crystal & system & method & remark & Bader charge on the reacting Ru atom in the transition state [e] & Bader charge on the reacting Mo atom in the transition state [e] & Bader charge on the reacting Cl atom in the transition state [e] \\
\hline
bare Ru(0001) & reaction MoCl5 → MoCl4* + Cl* at a full inhibitor layer of butanethiol (bound by BuSH → C4H9S* + ½ H2; 5.7 per nm²), 1.57 nm² cell & r2SCAN+rVV10 & the inhibitors move aside, over an unknown barrier & 0.16 & 1.49 & -0.48 \\